Calculated properties

Calculations on the F2In2Mg6O18Sb2Zn5 (100) surface [I-4, no. 82] with r2SCAN yield a surface energy σ of 1.50 J/m^2.

Calculations on the NTi2Zr (110) surface [Cmmm, no. 65] with r2SCAN yield a surface energy σ of 2.38 J/m^2.